Compound	Symmetry	Case	Functional	Remark	Mean Fermi velocity [×10⁵ m/s]
Nb₂InC MAX phase	-	r²SCAN geometry	r2SCAN with spin–orbit coupling	-	5.35
hexagonal Sc₅Ge₃	P6₃/mcm, hexagonal	r²SCAN geometry	r2SCAN with spin–orbit coupling	-	2.11
hexagonal Nb₅Si₃B	P6₃/mcm, hexagonal	r²SCAN geometry	r2SCAN with spin–orbit coupling	-	4.01
cubic Nb₃Ir	Pm3̄n, cubic	r²SCAN geometry	r2SCAN with spin–orbit coupling	-	4.49
hexagonal Nb₃AsTe₃	P6₃/m, hexagonal	r²SCAN geometry	LAK	-	2.84
tetragonal RhSn₄	I4₁/acd, tetragonal	r²SCAN geometry	PBEsol	-	6.39
A15 Nb₃Sb	-	r²SCAN geometry	LAK	-	3.58
tetragonal Ca₅Cu₂Cd	I4/mcm, tetragonal	r²SCAN geometry	PBEsol	-	4.30
tetragonal Zr₂Au₂In	P4/mbm, tetragonal	r²SCAN geometry	PBEsol	-	4.19
trigonal La₂PBr₂	P3̄m1, trigonal	r²SCAN geometry	LAK	without dispersion, so weakly bound layers or chains may lie too far apart	5.54
Bi3Se4	R-3m	r2SCAN structure	LAK	without dispersion, so weakly bound layers or chains may lie too far apart	5.47
orthorhombic KAu₄Sn₆	Fddd, orthorhombic	structure optimized with r2SCAN, axes chosen so that c > b > a	r2SCAN with spin–orbit coupling	-	6.13
hexagonal Hf₂S	P6₃/mmc, hexagonal	r²SCAN geometry	HSE06	-	5.51
CsCl-type ScPt	-	r²SCAN geometry	r2SCAN	the lattice has imaginary phonons at 295 K in one or more functionals	8.51
tetragonal CaCu₄Al₈	I4/mmm, tetragonal	r²SCAN geometry	LAK	-	8.17
Hg3NbF6	P-31m	r2SCAN structure	r2SCAN with spin–orbit coupling	without dispersion, so weakly bound layers or chains may lie too far apart	16.1
Y5Ir3	P63/mcm	r2SCAN structure	r2SCAN	the structure isn't fully relaxed	2.97
LaRu3Si2	P6/mmm	r2SCAN structure	r2SCAN	-	4.17
cubic ZrTi₂H₄	Fd3̄m, cubic	r²SCAN geometry	r2SCAN with spin–orbit coupling	its Fermi surface is small, so slight doping could change this greatly	2.95
LaRhSn	P-62m	r2SCAN structure	r2SCAN	-	3.16
orthorhombic Rh₂Ge	Pnma, orthorhombic	r2SCAN-relaxed structure, b < a < c	PBEsol	-	2.53
orthorhombic Mg₅Ga₂	Ibam, orthorhombic	structure optimized with r2SCAN, axes chosen so that b > a > c	HSE06	-	8.97
tetragonal TlCu₂S₂	I4/mmm, tetragonal	r²SCAN geometry	r2SCAN	-	3.59
hexagonal CaPt₅	P6/mmm, hexagonal	r²SCAN geometry	LAK	-	6.31